Ca2Ag2Au15 (R-3m) | r2SCAN meta-GGA | reflectance (450 nm): 45 % | reflectance (550 nm): 60 % | reflectance (633 nm): 78 % | reflectance (650 nm): 80 %
Ca2NiPt4Sn3 (P-4m2) | r2SCAN meta-GGA | reflectance (450 nm): 46 % | reflectance (550 nm): 56 % | reflectance (633 nm): 59 % | reflectance (650 nm): 60 %
Ca4In3 (R-3) | r2SCAN meta-GGA | reflectance (450 nm): 54 % | reflectance (550 nm): 59 % | reflectance (633 nm): 62 % | reflectance (650 nm): 62 %
Y3Rh5Si2 (P4/mbm) | r2SCAN meta-GGA | reflectance (450 nm): 38 % | reflectance (550 nm): 48 % | reflectance (633 nm): 54 % | reflectance (650 nm): 55 %